{"formula": "rhombohedral ordered KTa₀.₅Nb₀.₅O₃", "sg": "R3m", "case": "superlattice with 1/1 periodicity", "xc": "r2SCAN meta-GGA", "remark": "doubtful", "hole effective mass (harmonic mean over directions) [m0]": 1.484}
{"formula": "orthorhombic ordered SrSi₀.₅Ge₀.₅O₃", "sg": "Pmma", "case": "superlattice with 2/2 periodicity", "xc": "SevenNet-l3i5 (machine-learned potential)", "bulk elastic modulus [GPa]": 181}
{"formula": "orthorhombic Ag₅Sn", "sg": "Cmmm", "xc": "SevenNet-l3i5 (machine-learned potential)", "VRH shear modulus G [GPa]": 12.41, "E_Hill [GPa]": 35.41, "highest Gamma-point phonon wavenumber of the calculated cell [cm-1]": 122.7, "Voigt-Reuss-Hill Poisson ratio ν_VRH": 0.427, "v_L (polycrystal) [km s⁻¹]": 3.194, "transverse wave speed c_T in a polycrystalline solid [km s⁻¹]": 1.139}
{"formula": "orthorhombic TbYCuInC", "sg": "Pmm2", "case": "superlattice with 2/2 periodicity", "xc": "r2SCAN meta-GGA", "density of states N(E) averaged over approximately E_F ± 0.4 eV [states/eV per atom]": 0.739, "spin polarisation near the Fermi level [%]": -12.56, "maximum local spin moment [μ_B]": 5.933}
{"formula": "tetragonal MgAl₂Se₄", "sg": "I4̄", "xc": "HSE06 hybrid DFT", "heat of formation [eV atom⁻¹]": -1.15}
{"formula": "tetragonal Co₂Ag", "sg": "I4/mmm", "xc": "r2SCAN meta-GGA", "remark": "doubtful: it includes the strain energy of another functional's geometry", "heat of formation [eV atom⁻¹]": 0.30}
{"formula": "trigonal NbSeS", "sg": "P3m1", "case": "superlattice with 2/2 periodicity", "xc": "OFR2", "density of states N(E) averaged over approximately E_F ± 0.4 eV [states/eV per atom]": 0.548}
{"formula": "IrCo4Ni", "sg": "C2", "xc": "DFT (PBEsol)", "lattice constant a [Å]": 4.329, "lattice constant b [Å]": 7.497, "cell parameter along the c axis [Å]": 4.340, "ρ_calc [g/cm3]": 12.15, "mean distance to the closest neighbouring atom [Å]": 2.476, "conventional unit cell angle β [deg]": 109.2}
{"formula": "tetragonal HfTaMn₂", "sg": "P4/mmm", "xc": "DFT-LDA", "remark": "doubtful: it includes the strain energy of another functional's geometry", "heat of formation [eV atom⁻¹]": -0.21}
{"formula": "rock-salt KCl", "sg": "Fm3̄m", "xc": "DFT (PBEsol)", "highest Gamma-point phonon wavenumber of the calculated cell [cm-1]": 138.3}
{"formula": "orthorhombic Co₃Ru₃Al₅Ge", "sg": "Cmm2", "case": "superlattice with 1/1 periodicity", "xc": "MACE-MPA-0 (machine-learned potential)", "θ_D from the mean sound velocity [K]": 548.0}
{"formula": "rhombohedral Ta₄Nb₂Mo₃W₃", "sg": "R3̄m", "case": "superlattice with 1/1 periodicity", "xc": "DFT-LDA", "density of states N(E) averaged over approximately E_F ± 0.4 eV [states/eV per atom]": 0.760}
{"formula": "trigonal ordered RuSi₀.₅Ge₀.₅", "sg": "P3̄m1", "case": "superlattice with 3/3 periodicity", "xc": "DFT (PBEsol)", "heat of formation [eV atom⁻¹]": -0.49}
{"formula": "tetragonal RhAl₄", "sg": "I4/m", "xc": "MS2", "remark": "doubtful: it includes the strain energy of another functional's geometry", "heat of formation [eV atom⁻¹]": -0.42}
{"formula": "monoclinic ordered MgSn₀.₅Si₀.₅N₂", "sg": "Cm", "case": "superlattice with 1/1 periodicity", "xc": "HSE06 hybrid DFT", "ρ_calc [g/cm3]": 4.260, "mean distance to the closest neighbouring atom [Å]": 1.889, "lattice constant a [Å]": 10.73, "lattice constant b [Å]": 3.209, "cell parameter along the c axis [Å]": 5.774, "conventional unit cell angle β [deg]": 99.55}
{"formula": "TlRbLi2Te2", "sg": "P4mm", "xc": "MACE-MPA-0 (machine-learned potential)", "atomic volume [A^3/atom]": 32.1}